At the MACE-MPA-0 (machine-learned potential) level, a neutral vacant O site (Va(O)) (4-fold site) in Bi2AgPtO6 in R3, No. 146 (30-atom cell, from the pure elements) shows an E_form of 1.85 eV.
According to DFT (PBEsol), a neutral N interstitial in Ti2WGe2 in P4/mbm (30-atom cell) has a N(E) within ~0.4 eV of EF of 0.544 states/eV per atom.
According to hybrid DFT (HSE06), a (10-10) thin film of Mo2VCsO8 (about 15 Å thick, with Cr for the outermost Mo) (remark: doubtful) has a calculated Eg of 0.28 eV.
At the r2SCAN+D3(BJ)-ATM level, the (100) surface of Ca2ZnO3 in Immm (9.7 Å film) shows an electron affinity (EA) of 2.00 eV.
According to DFT (PBEsol), La incorporated on the Sr sublattice (La(Sr)) (7-fold site) in CuSr in Pnma, No. 62 (1 in 16) has a substitution energy E_sub of -0.01 eV.
According to r2SCAN+rVV10, B4PN3 in Imm2, No. 44 has a conduction-band effective mass of 0.44 mₑ.
According to mBEEF, the (110) surface of Pd5Hf3 in P4/mmm, No. 123 (4.8 Å film) has a N(E) within ~0.2 eV of EF of 0.797 states/eV per atom.
According to DFT (r2SCAN), the (010) surface of Ga2Sc3N5 in Immm, No. 71 (4.4 Å film) has a surface energy γ of 1.02 J/m².
According to DFT (PBEsol), Pb3ZnSi2 in Pn-3m, No. 224 has a frequency of the highest optical mode at Γ in the computed cell of 206.2 cm⁻¹.
At the DFT (PBEsol) level, the (001) surface of TiVGe in P4/nmm (14.0 Å film) shows a work function φ of 3.40 eV.
At the DFT (r2SCAN) level, the (11-20) surface of Al2MoNb3C2 in P3m1, No. 156 (7.7 Å film) shows a N(E) within ~0.2 eV of EF of 0.515 states/eV per atom.
According to DFT (PBEsol), Ge incorporated on the Al sublattice (Ge(Al)) in AlNbZrC in P-3m1, No. 164 (1 in 8) has a substitution energy E_sub of -0.58 eV.
According to DFT (PBEsol), a neutral Pt-on-vanadium antisite (Pt(V)) (site 1 of 4) in PtV15 in Pm-3m, No. 221 (32-atom cell, V-rich) has an E_form of 0.83 eV.
According to vdW-DF2, the (001) surface of RuGeSi in P4/nmm, No. 129 (16.1 Å film) has a N(E) within ~0.2 eV of EF of 0.393 states/eV per atom.
At the mBEEF level, PdNiPt2Fe8 in C2/m, No. 12 (remark: doubtful: it includes the strain energy of another functional's geometry) shows a heat of formation of -0.16 eV atom⁻¹.
According to r2SCAN+SOC, SnAg2BaS2Se2 in C2, No. 5 has a calculated Eg of 0.67 eV.